PuSn₃ (Pm3̄m) by r2SCAN meta-GGA → n(Sn 5p) per atom summed over filled states 2.3, occupied Sn 5p band center relative to the Fermi level -3.01 eV
12R-Rb₂LiFeF₆ by r²SCAN+U → n(Rb 4p) per atom summed over filled states 6.0, mean energy of the filled rubidium 4p states measured from the valence band edge -7.44 eV, n(Fe 3d) per atom summed over filled states 5.5, mean energy of the filled iron 3d states measured from the valence band edge -5.15 eV, n(F 2p) per atom summed over filled states 5.8, mean energy of the filled fluorine 2p states measured from the valence band edge -2.11 eV
LiLaTe (P6̄m2) by r²SCAN+rVV10 → n(Te 5p) per atom summed over filled states 4.5, occupied Te 5p band center relative to the Fermi level -4.61 eV
CaY₂Al (P4/mmm) by r2SCAN meta-GGA → n(Y 4d) per atom summed over filled states 2.1, occupied Y 4d band center relative to the Fermi level -1.28 eV, n(Al 3p) per atom summed over filled states 2.3, occupied Al 3p band center relative to the Fermi level -1.95 eV
CsYTiSe₄ (P2₁/m) by r²SCAN+rVV10 → n(Cs 5p) per atom summed over filled states 6.0, mean energy of the filled cesium 5p states measured from the valence band edge -7.83 eV, n(Y 4d) per atom summed over filled states 1.7, n(Ti 3d) per atom summed over filled states 2.7, mean energy of the filled titanium 3d states measured from the valence band edge -1.86 eV, n(Se 4p) per atom summed over filled states 4.7
Ca₄La₂Sb₃O₂ (I4/mmm) by r²SCAN+rVV10 → n(La 5d) per atom summed over filled states 1.9, occupied La 5d band center relative to the Fermi level -3.04 eV, n(La 4f) per atom summed over filled states 0.2, occupied La 4f band center relative to the Fermi level -2.87 eV, n(Sb 5s) per atom summed over filled states 1.6, occupied Sb 5s band center relative to the Fermi level -9.63 eV
ReH₂Cl₆ (C2/c) by r²SCAN+rVV10 → n(Re 5d) per atom summed over filled states 5.0, mean energy of the filled rhenium 5d states measured from the valence band edge -3.21 eV, n(H 1s) per atom summed over filled states 0.4, mean energy of the filled hydrogen 1s states measured from the valence band edge -5.91 eV, n(Cl 3p) per atom summed over filled states 5.3, mean energy of the filled chlorine 3p states measured from the valence band edge -3.12 eV
La₅PdZn₄ (P4/mmm) by r2SCAN meta-GGA → n(La 5d) per atom summed over filled states 2.5, occupied La 5d band center relative to the Fermi level -1.66 eV, n(La 4f) per atom summed over filled states 0.2, occupied La 4f band center relative to the Fermi level -1.17 eV, n(Pd 4d) per atom summed over filled states 9.2, occupied Pd 4d band center relative to the Fermi level -3.16 eV
Y₂Zr₄Ga₃N₃ (C2/c) by r2SCAN meta-GGA → n(Ga 4p) per atom summed over filled states 2.3, occupied Ga 4p band center relative to the Fermi level -2.60 eV, n(N 2p) per atom summed over filled states 4.0, occupied N 2p band center relative to the Fermi level -4.89 eV
C₁₆H₁₆O₄S (P1̄) by r²SCAN+rVV10 → n(C 2p) per atom summed over filled states 2.7, mean energy of the filled carbon 2p states measured from the valence band edge -5.24 eV, n(H 1s) per atom summed over filled states 0.7, mean energy of the filled hydrogen 1s states measured from the valence band edge -5.53 eV, n(O 2p) per atom summed over filled states 4.4, mean energy of the filled oxygen 2p states measured from the valence band edge -4.19 eV
La₈Ir₃AsTe₄ (R3̄m) by r²SCAN+rVV10 → n(Te 5p) per atom summed over filled states 4.5, occupied Te 5p band center relative to the Fermi level -3.15 eV
K₂CdMnBr₆ (P2₁/c) by r²SCAN+U+rVV10 → n(Br 4p) per atom summed over filled states 5.7, mean energy of the filled bromine 4p states measured from the valence band edge -1.65 eV
SnBr2 (P63/m) by r²SCAN+rVV10 → n(Sn 5s) per atom summed over filled states 1.9, mean energy of the filled tin 5s states measured from the valence band edge -4.70 eV, n(Sn 5p) per atom summed over filled states 1.5, n(Br 4p) per atom summed over filled states 5.3, mean energy of the filled bromine 4p states measured from the valence band edge -1.98 eV
ordered Ba₃SiI₁.₅Cl₀.₅ (C2/m) by r²SCAN+rVV10 → n(Ba 5p) per atom summed over filled states 6.0, occupied Ba 5p band center relative to the Fermi level -14.11 eV, n(Si 3p) per atom summed over filled states 4.4, occupied Si 3p band center relative to the Fermi level -0.51 eV, n(I 5p) per atom summed over filled states 5.7, occupied I 5p band center relative to the Fermi level -4.74 eV
RhPd₂Pt₅ (Fmmm) by r2SCAN meta-GGA → n(Rh 4d) per atom summed over filled states 8.1, occupied Rh 4d band center relative to the Fermi level -2.73 eV, n(Pd 4d) per atom summed over filled states 9.2, occupied Pd 4d band center relative to the Fermi level -2.89 eV, n(Pt 5d) per atom summed over filled states 8.9, occupied Pt 5d band center relative to the Fermi level -3.38 eV
ScCm2TaO7 (Imma) by r2SCAN meta-GGA → n(Sc 3d) per atom summed over filled states 1.1, mean energy of the filled scandium 3d states measured from the valence band edge -3.13 eV, Cm 6d orbital occupancy per atom 1.1, centre of the filled Cm 6d band with respect to the valence band maximum -3.65 eV, Cm 5f orbital occupancy per atom 7.1, centre of the filled Cm 5f band with respect to the valence band maximum -1.30 eV